rSCAN run on Cu4PdSr (space group P-6m2) (remark: doubtful: it includes the strain energy of another functional's geometry) finished: formation energy = -0.2 eV/atom